DFT results

ZnCd2Mg2S5 (Imm2, #44), (100) slab, t_film = 4.0 Å by r²SCAN → ionization potential 6.35 eV
AlInS2 (C2, #5), (100) slab, t_film = 5.0 Å by HSE → ionization potential 6.06 eV
ZnCdO2 (Cmc21, #36), (010) slab, t_film = 19.0 Å by r2SCAN+SOC → ionization potential 5.43 eV
Na3Ba3As2Bi, (10-10) film, about 7 Å thick (on the ordered crystal's own axes) by r²SCAN → ionization potential 2.28 eV
perovskite HfSrS3 (Pnma, #62), (100) slab, t_film = 14.1 Å by HISS+SOC → ionization potential 7.09 eV
CdV2Br6, neutral vanadium on the Br site (next to 3 V) in a sheet, 27-atom supercell by GGA-PBEsol (remark: not the ground state; doubtful) → ionization potential 4.54 eV
WYN3 (Ama2, #40), (010) slab, t_film = 7.2 Å by vdW-DF-C09 → ionization potential 4.59 eV
KBrF6 (R-3m, #166), (11-20) slab, t_film = 3.8 Å by r²SCAN → ionization potential 8.53 eV
PdBa2Se (R-3m, #166), (11-20) slab, t_film = 9.1 Å by r²SCAN → ionization potential 3.29 eV
In2TeMoO8 (Cmmm, #65), (010) slab, t_film = 10.4 Å by r2SCAN+SOC → ionization potential 5.48 eV
Bi2In2Sb2Te9 (C2/m), sheet, 1 layer by HSE12s → ionization potential 5.40 eV
TiCsSeS2 (P-1, #2), (100) slab, t_film = 16.1 Å by HSEsol+SOC → ionization potential 5.53 eV